Calculated properties

hafnium oxide (P21/c), baddeleyite structure, axes a < b < c, β = 100°, in shear on (110) along [001], other stresses relaxed by r2SCAN => lowest zone-center optical phonon frequency at 13.1% shear strain (negative if imaginary) 3.10 THz
gallium phosphide (F-43m), in tension along [110], other stresses relaxed by r2SCAN => lowest normal-mode frequency of a small supercell at tensile strain ε = 22.5% (centre-of-mass translations omitted, negative for an unstable mode) 1.93 THz
rhodium (Fm-3m), under a constant hydrostatic tension of 2 GPa, in tension along [100], other stresses relaxed, stress and strain counted from the hydrostatic state by r2SCAN (remark: run without spin, though a magnetic state lies lower at the highest stress; past the first instability in r2SCAN) => lowest normal-mode frequency of a small supercell at tensile strain ε = 12.5% (centre-of-mass translations omitted, negative for an unstable mode) -2.13 THz, lowest normal-mode frequency of a small supercell at tensile strain ε = 15% (centre-of-mass translations omitted, negative for an unstable mode) -3.04 THz, lowest normal-mode frequency of a small supercell at tensile strain ε = 22.5% (centre-of-mass translations omitted, negative for an unstable mode) -3.94 THz
Al (Fm-3m), under a constant hydrostatic pressure of 8 GPa, in shear on (111) along [11-2], other stresses relaxed, stress and strain counted from the hydrostatic state by r2SCAN (remark: past the first instability in r2SCAN) => lowest phonon frequency on a small supercell's q-grid at shear strain γ = 17.5% (zone-center acoustic modes omitted, negative for an unstable mode) -1.76 THz